formula  space group  case  method  remark  formation energy [eV]
TaMoCuAl₈  Cm  neutral molybdenum-on-aluminum antisite defect (Mo_Al) (next to 7 Al, 3 Cu and 2 Mo), relative to the pure elements, supercell of 33 atoms  r2SCAN  -  0.94
LaGeI  P3̄m1  neutral germanium vacancy (V_Ge), relative to the pure elements, supercell of 24 atoms  MACE-MPA-0 (machine-learned potential)  doubtful: it includes the strain energy of another functional's geometry  0.32
Mg2ScZn9  C2/m  neutral Mg vacancy, 36-atom cell, from the pure elements  PBEsol  -  1.41
NbAu₂  I4/mmm  neutral gold-on-niobium antisite defect (Au_Nb), 27-atom supercell, Nb-rich conditions  LDA  doubtful: it includes the strain energy of another functional's geometry  1.20
Mo10Si5P  C2  neutral Mo-on-Si antisite (next to 10 Mo), 32-atom cell, from the pure elements  LDA  doubtful: it includes the strain energy of another functional's geometry  1.71
Cs2InCl5  I4mm  neutral Cs vacancy, 32-atom cell, from the pure elements  PET-OMat-S (machine-learned potential)  -  4.85
Pd₁₅CuIn₄  P4/mmm  neutral palladium vacancy (V_Pd) (site 5 of 6), relative to the pure elements, supercell of 40 atoms  PET-MAD-S 1.6 (machine-learned potential)  -  1.26
Pb₂FeNbO₆  Amm2  neutral lead vacancy (V_Pb), relative to the pure elements, supercell of 30 atoms  PBEsol  not the ground state  1.89
NaBa₃Ta₂O₉  P3̄m1  neutral tantalum vacancy (V_Ta), relative to the pure elements, supercell of 45 atoms  vdW-DF-cx  doubtful: it includes the strain energy of another functional's geometry  15.91
SrPdZnGa2  I-4m2  neutral Sr vacancy, 25-atom cell, from the pure elements  PBEsol  -  3.31
In₃PAs₂  P3m1  neutral indium vacancy (V_In) (site 6 of 6), relative to the pure elements, supercell of 48 atoms  LDA  doubtful: it includes the strain energy of another functional's geometry  3.41
ordered In₀.₅Ga₀.₅P₀.₇₅As₀.₂₅  Amm2  neutral indium-on-phosphorus antisite defect (In_P) (site 1 of 2), relative to the pure elements, supercell of 32 atoms  PBEsol  -  2.33
Sc2Ga2GeO8  C2/m  neutral Ge-on-Ga antisite, 26-atom cell, from the pure elements  LDA  doubtful: it includes the strain energy of another functional's geometry  2.40
VZrCN  R-3m  neutral Zr-on-V antisite, 32-atom cell, from the pure elements  PET-OMat-S (machine-learned potential)  -  -1.38
SrAgIn₂Sn  I4mm  neutral native silver interstitial (Agᵢ), relative to the pure elements, supercell of 25 atoms  MS-PBEl  doubtful: it includes the strain energy of another functional's geometry  1.48
Ga₃Al₂N₂P₃  I4̄m2  neutral nitrogen-on-phosphorus antisite defect (N_P) (next to 4 Ga), relative to the pure elements, supercell of 50 atoms  r2SCAN+D4  -  -0.20
CrAs2  Pnn2  neutral O interstitial, 36-atom cell, As-rich  PBEsol  -  -0.69
LaNiGa  P6₃/mmc  neutral gallium vacancy (V_Ga), relative to the pure elements, supercell of 24 atoms  HSE06  doubtful: it includes the strain energy of another functional's geometry  1.59
Ba₄Ag₃Cu  Pmm2  neutral carbon interstitial (Cᵢ), relative to the pure elements, supercell of 32 atoms  PBEsol  -  1.80
Zr₈N₂O  C2/m  neutral nitrogen vacancy (V_N), relative to the pure elements, supercell of 33 atoms  r2SCAN  -  4.50
Cd2Zn2S3Te  Pm  neutral S vacancy (site 1 of 3), 32-atom cell, from the pure elements  MACE-MPA-0 (machine-learned potential)  -  3.14
Cs₂Li₂ThSe₄  C2/m  neutral lithium-on-selenium antisite defect (Li_Se) (3-fold site), relative to the pure elements, supercell of 27 atoms  LDA  doubtful: it includes the strain energy of another functional's geometry  5.19
Zr4SnC2Sb  P-6m2  neutral Zr vacancy (site 2 of 2), 32-atom cell, from the pure elements  PBEsol  doubtful  4.84
NbWMoS6  P3m1  neutral Nb-on-Mo antisite, 36-atom cell, from the pure elements  MACE-MPA-0 (machine-learned potential)  doubtful: it includes the strain energy of another functional's geometry  -0.35
ordered Y₃Ta₀.₅Nb₀.₅O₇  C2/m  neutral yttrium vacancy (V_Y) (site 3 of 3), relative to the pure elements, supercell of 44 atoms  HSE06  -  13.91
LaPd₄Al  Cmmm  neutral native lanthanum interstitial (Laᵢ), relative to the pure elements, supercell of 36 atoms  HSE06  doubtful: it includes the strain energy of another functional's geometry  2.07
MgPdCuO4  Imma  neutral Pd vacancy, 28-atom cell, from the pure elements  PBEsol  -  4.16
Ta₂WMo₂  Fmm2  neutral molybdenum vacancy (V_Mo) (8-fold site), relative to the pure elements, supercell of 35 atoms  PET-OMat-S (machine-learned potential)  -  3.73
La₃ZrO  Pm3̄m  neutral oxygen vacancy (V_O), relative to the pure elements, supercell of 40 atoms  r2SCAN  -  7.13
Ba2SiS4  Ama2  neutral Ba vacancy (11-fold site), 28-atom cell, from the pure elements  MACE-MPA-0 (machine-learned potential)  -  4.86
Ti₃Pt₂NiGe₃  P3m1  neutral germanium vacancy (V_Ge) (next to 4 Pt), relative to the pure elements, supercell of 36 atoms  r2SCAN  -  4.02
CaY₂Te₃  P3̄m1  neutral tellurium vacancy (V_Te) (next to 6 Y), relative to the pure elements, supercell of 24 atoms  MACE-MPA-0 (machine-learned potential)  -  3.38